Simulation summary

Crystal; Space group; System; Theory; Remark; Result
an isolated pair of neutral Co and Zr atoms; -; lowest electronic state found, relative to the separate atoms; scalar-relativistic ωB97M-V; not checked against measurements; "pair potential V(r) at r = 0.6 Å 970.5 eV; pair potential V(r) at r = 0.7 Å 530.5 eV; pair potential V(r) at r = 0.8 Å 292.2 eV; pair potential V(r) at r = 0.9 Å 166.5 eV; pair potential V(r) at r = 1 Å 97.15 eV; pair potential V(r) at r = 1.1 Å 56.88 eV"
gas-phase dissociative ionization e⁻ + GaCl(NMe2)2 → Ga(NMe2)2 + Cl⁺ + 2 e⁻; -; -; PBE0-D3(BJ)//ωB97X-D3(BJ); not checked against measurements; thermodynamic energy threshold E_thr at 0 K 17.46 eV
one Ni atom on free-standing monolayer h-BN with a single B vacancy whose 3 rim atoms are replaced by O; -; adsorption configuration, supercell of 71 atoms excluding the adatom; r2SCAN+rVV10; -; "E_HOMO vs. vacuum level on the side with the atom -3.32 eV; absolute LUMO level on the vacuum scale, atom side -1.90 eV"
gaseous N,N'-dimethyl-2,4-pentanediimine (enamine) (Hnacnac); -; C atom (bonded to H and 2 C), isolated molecule; PBEsol ΔSCF on r2SCAN+rVV10 geometries; -; "binding energy Eb of the carbon 1s level with respect to the vacuum level on a scale anchored to one measured peak 289.03 eV; ΔBE(C 1s) vs. gas-phase CH4 (reference C bonded to 4 H) -1.81 eV"
toluene adsorbed on hydroxylated α-Al2O3(0001), with 15.3 bridging OH per nm²; -; non-dissociative adsorption, θ = 0.73 nm⁻²; r2SCAN+rVV10; -; nearest nonbonded approach of adsorbate C to surface H 2.45 Å
tetragonal polymorph of HfO2 (P42/nmc) with titanium replacing 12.5% of the host cations; -; film constrained in plane to the (111) net of the polar phase, biaxially strained by -2%, own lowest-energy orientation, alloy modeled by one Hf28Ti4O64 SQS; PBEsol; "not checked against measurements; the tetragonal cell is distorted, and is tetragonal only on average"; direction-averaged optical permittivity 5.34
H3O⁺-assisted cleavage of the Ge–O bond by HF in water for the GeCl3-OGeH3 cluster model of GeO2; -; reactants plus 3 explicit H2O, preformed etchant complex conc. 1 M, associative mechanism; LC-ωPBE-D3(BJ)/SMD//B3LYP-D4; this method missed its lab check; "Δ‡G at 25 °C (greatest increase from the reactants or any preceding local minimum) 53.7 kJ/mol; log10 of the reaction rate per bond in 1/s from the Eyring equation at 25 °C with the preassociated etchant complex at 1 M 3.4"
Au5Sr; P6/mmm; r2SCAN-relaxed structure; r2SCAN + SOC + Boltzmann transport with a constant mean free path; the same calculation in r2SCAN missed its lab check; "apparent carrier density 1/(e·abs(⟨RH⟩)) at 295 K 1.95 ×10²² cm⁻³; 295 K Hall mobility per nm of MFP 2.21 cm² V⁻¹ s⁻¹"
wurtzite AlN with Mg on 4.17% of the cation sites and Ta on 2.08% of the cation sites; -; stress-free, one quasi-random Al45Mg2TaN48 cell, single domain; PBEsol; not checked against measurements; "piezoelectric stress constant e33 1.70 C m⁻²; piezoelectric stress constant e31 -0.64 C m⁻²; piezoelectric stress constant e15 -0.34 C m⁻²; e31,f piezoelectric coefficient of a substrate-clamped film -1.22 C m⁻²"
polar orthorhombic (Pca21) ZrO2 with La on 3.12% of the cation sites and Nb on 3.12% of the cation sites; -; stress-free, Zr30LaNbO64 SQS supercell, one configuration; HSE06 on r2SCAN+rVV10 geometries; not checked against measurements; theoretical energy gap (counting any defect levels) 4.64 eV
dissociative electron ionisation of an isolated RuH2F2 molecule giving neutral RuH2F, F⁺ and 2 outgoing electrons; -; -; PBE0-D3(BJ)//ωB97X-D3(BJ); "not checked against measurements; a species has a lower, rearranged form"; thermodynamic energy threshold E_thr at 0 K 22.24 eV
the reaction CNH* → CN* + H* on Si-terminated CoSi2(111); -; -; RPBE//rev-vdW-DF2; not checked against measurements; reaction energy at infinite separation of the adsorbed species 0.18 eV